Simulation summary

We ran PBEsol on tetragonal Zr$_{3}$FeRh$_{2}$ in P4/mmm and found that its elastic constant C$_{13}$ is 164.4 GPa, its elastic constant C$_{33}$ is 218.9 GPa, its elastic constant C$_{44}$ is 42.84 GPa, its maximum spin magnetic moment on a single atom is 1.026 μB, its Poisson's ratio from the Hill-averaged bulk and shear moduli is 0.404 and its speed of sound (longitudinal, polycrystalline) is 4.919 km s⁻¹. When hexagonal CaCuB in P$\bar{6}$m2 is calculated with rVV10 (remark: doubtful), the ⟨v$_{F}$⟩ is 4.759 10⁵ m/s. When V3Ag4 in P6/mmm (on the lattice of V3Pd4) is calculated with r2SCAN, the average nearest-neighbor distance ⟨d$_{NN}$⟩ is 2.508 Å and the d$_{avg}$ (Ag site to first-shell neighbours) is 2.854 Å. We ran PET-OMat-S+D3(BJ) (machine-learned potential) on CuZnGaSe3 in Cm (remark: without LO-TO splitting) and found that its highest optical phonon frequency at Γ is 262 cm-1. We ran r2SCAN+D3(BJ) on cubic BeTe in Fm$\bar{3}$m and found that its mean density of states in a window of roughly ±0.2 eV centred on E$_{F}$ is 0.274 states/eV per atom, its ⟨v$_{F}$⟩ is 6.903 10⁵ m/s and its relative energy vs. the sphalerite-type polymorph is 562.9 meV/atom. We ran r2SCAN on trigonal Hg$_{3}$Se$_{2}$Te in P3m1 (lattice fixed to that of Cd$_{3}$Se$_{2}$Te) and found that its average nearest-neighbor distance ⟨d$_{NN}$⟩ is 2.685 Å and its average distance from the Hg site to its 4 nearest neighbors is 2.719 Å. When monoclinic TiNbCo$_{10}$ in C2/m is calculated with SOGGA11 (remark: doubtful: it includes the strain energy of another functional's geometry), the enthalpy of mixing ΔH$_{mix}$ from the Cmmm end members TiCo$_{5}$ and NbCo$_{5}$ is -2.877 meV/atom. When monoclinic NaAgSeTe$_{2}$ in C2/c is calculated with HSE06 (remark: doubtful), the conduction-band effective mass is 0.47 m₀. When trigonal HfZrO in P3m1 is calculated with r2SCAN, the unit-cell edge length a is 3.238 Å, the lattice parameter c is 5.182 Å, the calculated density is 10.08 g cm⁻³, the average nearest-neighbor distance ⟨d$_{NN}$⟩ is 2.308 Å, the shortest center-to-vertex distance in the Zr coordination polyhedron is 2.336 Å and the longest Zr–X distance (X = first-shell neighbor) is 2.336 Å. When tetragonal In$_{2}$BSb$_{3}$ in I$\bar{4}$m2 is calculated with PBEsol, the mean density of states in a window of roughly ±0.2 eV centred on E$_{F}$ is 0.145 states/eV per atom, the Hill shear modulus is 22.02 GPa, the E$_{Hill}$ is 58.21 GPa, the elastic constant C$_{11}$ is 77.20 GPa, the elastic constant C$_{12}$ is 40.18 GPa and the elastic constant C$_{13}$ is 42.21 GPa. When rhombohedral Bi$_{4}$SeTe$_{5}$ in R$\bar{3}$m (uniaxially strained by +1.6% along [1$\bar{1}$00]) is calculated with rVV10, the strain energy is 1.277 meV/atom and the uniaxial stress (+ tensile, − compressive) is 0.740 GPa. We ran HSE06 on cubic HfCu$_{3}$ in Pm$\bar{3}$m and found that its bulk modulus B$_{0}$ is 119 GPa. When Al2ZrO5 in Cmcm (-1% biaxial strain in the (001) plane) is calculated with PBEsol, the minimum optical phonon frequency ω$_{min}$ at the Γ point (imaginary modes negative) is 39.74 cm-1, the orientationally averaged electronic relative permittivity ε$_{r}$,∞ is 3.701 and the long-wavelength refractive index n$_{∞}$ averaged over polarisation directions is 1.924. We ran HSE06+D3 on orthorhombic HOF in P2$_{1}$2$_{1}$2$_{1}$ (at p = 2 GPa) and found that its longest O–X distance (X = first-shell neighbor) is 0.993 Å and its relative volume change is -11.89 %. When tetragonal Sr$_{2}$FeO$_{2}$F$_{2}$ in I4/mmm is calculated with HSE06 (remark: doubtful), the calculated energy band gap is 1.95 eV. When Ga4AlN2As3 in R3m is calculated with r2SCAN+SOC (remark: doubtful: it includes the strain energy of another functional's geometry), the enthalpy of formation is -0.29 eV atom⁻¹. When orthorhombic CdZn$_{3}$S$_{2}$Se$_{2}$ in Amm2 is calculated with MACE-MPA-0 (machine-learned potential), the Hill shear modulus is 23.95 GPa, the E$_{Hill}$ is 62.93 GPa, the Poisson's ratio from the Hill-averaged bulk and shear moduli is 0.314, the speed of sound (longitudinal, polycrystalline) is 4.332 km s⁻¹, the transverse elastic wave velocity in the polycrystal is 2.256 km s⁻¹ and the Debye temperature (elastic) is 262.8 K. When rhombohedral CaMgZnWO$_{6}$ in R3 is calculated with r2SCAN+D3(BJ), the volume is 11.4 Å^3/atom. When tetragonal Ir$_{3}$Cu in P4/mmm is calculated with BEEF-vdW, the bulk modulus B$_{0}$ is 252 GPa. We ran OFR2 on CaAuCu in Imm2 and found that its volume is 19.7 Å^3/atom. We ran HSE06 on SrLaIr in P3m1 (remark: without LO-TO splitting) and found that its highest optical phonon frequency at Γ is 143 cm-1. We ran mBEEF on AlN in F-43m (-1.5% biaxial strain in the (001) plane) and found that its calculated energy band gap is 4.06 eV. In experiments on unstrained AlN (zincblende, F-43m), the band gap is 5.34 eV. When RbNaZnO2 in C2/m is calculated with r2SCAN, the mean Na–neighbor distance (4 nearest neighbors) is 2.245 Å. When cubic CrMn$_{2}$Ga in Fm$\bar{3}$m ((001) biaxial strain, ε = +2.4%) is calculated with SOGGA (remark: doubtful), the volume is 11.5 Å^3/atom. When trigonal Sn$_{3}$Se$_{4}$Te$_{2}$ in P$\bar{3}$m1 (lattice fixed to that of Pt$_{3}$Se$_{4}$Te$_{2}$) is calculated with PBEsol+SOC, the calculated energy band gap is 0.00 eV. We ran PET-OMat-S (machine-learned potential) on Ti3AuN in P63/mmc and found that its elastic constant C$_{44}$ is 43.66 GPa, its Poisson's ratio from the Hill-averaged bulk and shear moduli is 0.311, its speed of sound (longitudinal, polycrystalline) is 5.375 km s⁻¹, its transverse elastic wave velocity in the polycrystal is 2.813 km s⁻¹ and its Debye temperature (elastic) is 386.9 K. We ran PBEsol on ScZn2SbSO5 in P1 and found that its volume is 12.4 Å^3/atom. We ran rev-vdW-DF2 on rhombohedral Be$_{2}$Cd$_{3}$Se$_{5}$ in R3m and found that its conduction-band effective mass is 0.10 m₀. We ran HSE06 on trigonal Mg$_{2}$Hg$_{2}$S$_{3}$Se in P3m1 (lattice fixed to that of Mg$_{2}$Cd$_{2}$S$_{3}$Se) (remark: without LO-TO splitting) and found that its highest optical phonon frequency at Γ is 364 cm-1. When AgGaSTe in I212121 is calculated with LC-ωPBE, the calculated energy band gap is 6.08 eV. When MgCdS2 in R3m (-1.5% biaxial strain in the (0001) plane) is calculated with PBEsol+D3(BJ), the calculated energy band gap is 2.04 eV. When orthorhombic Ti$_{3}$Mg$_{5}$ in Pmmm is calculated with MACE-MPA-0 (machine-learned potential), the enthalpy of formation is 0.17 eV atom⁻¹.